Simulation summary

At the r2SCAN+rVV10 on rescaled rev-vdW-DF2 geometries level, Cl substituting for one Mo atom at a depth of 5.2 Å in Mo(111) (remark: the same calculation in rev-vdW-DF2 missed its lab check on pure metals) shows a substitution energy of Cl for Mo (Cl referenced to gas-phase HCl minus ½ H2, Mo to solid Mo) of 4.38 eV.
According to r2SCAN, Pd substituted at the Ti position in non-crystalline Ti42C17N41 (arithmetic mean over sites) (remark: not checked against measurements; a learned potential made the glass) has a substitution energy relative to bulk Pd and bulk Ti of 4.08 eV.
At the BEEF-vdW on rescaled rev-vdW-DF2 geometries level, substitutional Ni at the Mo site 1.5 Å below the Si-terminated Mo3Si(110) surface (remark: the same calculation in rev-vdW-DF2 missed its lab check on pure metals) shows a Ni-for-Mo replacement energy (reference states: ferromagnetic solid for Ni, elemental solid for Mo) of 0.98 eV and an energy of segregation from the corresponding site 4.1 Å deep to this site (negative if favorable) of -0.14 eV.
According to RPBE on rescaled rev-vdW-DF2 geometries, Zn substituting for one Co atom at a depth of 2.1 Å in Al/Co-terminated CoAl(110) (remark: the same calculation in rev-vdW-DF2 missed its lab check on pure metals) has an E_sub (Zn from Zn(s), Co to FM Co(s)) of 1.06 eV and an energy of segregation from the corresponding site 4.1 Å deep to this site (negative if favorable) of -0.59 eV.
According to BEEF-vdW on rescaled rev-vdW-DF2 geometries, the P_Si defect in the first atomic layer of Si-terminated t-WSi2(112) (remark: the same calculation in rev-vdW-DF2 missed its lab check on pure metals) has a formation energy of substitutional P at the Si site relative to PH3(g) − 3/2 H2(g) and Si(s) of -0.57 eV and an energy of segregation from the corresponding site 4.4 Å deep to this site (negative if favorable) of -0.49 eV.
According to BEEF-vdW on rescaled rev-vdW-DF2 geometries, C_Si in IrSi(011) (Si termination, depth 2.7 Å) (lattice constants ordered b < a < c, carbon displaced from the site upon relaxation) (remark: the same calculation in rev-vdW-DF2 missed its lab check on pure metals) has a ΔEf(C_Si) vs. CH4(g) − 2 H2(g) and solid Si of 4.45 eV and an energy of segregation from the corresponding site 4.5 Å deep to this site (negative if favorable) of -0.66 eV.
At the r2SCAN+rVV10 on rescaled rev-vdW-DF2 geometries level, a substitutional Br atom in the top layer of Ta(110) (Br displaced from the lattice site after relaxation) (remark: the same calculation in rev-vdW-DF2 missed its lab check on pure metals) shows a substitution energy of Br for Ta (Br referenced to gas-phase HBr minus ½ H2, Ta to solid Ta) of -1.57 eV and an energy of segregation from the corresponding site 4.6 Å deep to this site (negative if favorable) of -3.99 eV.
At the rev-vdW-DF2 level, one copper atom incorporated on the silicon sublattice in the outermost plane of the silicon-terminated (011) face of PtSi (lattice parameters b < a < c) (remark: this method missed its lab check on pure metals) shows a substitution energy of Cu for Si relative to bulk Cu and bulk Si of 0.62 eV and an energy of segregation from the corresponding site 5.1 Å deep to this site (negative if favorable) of 0.08 eV.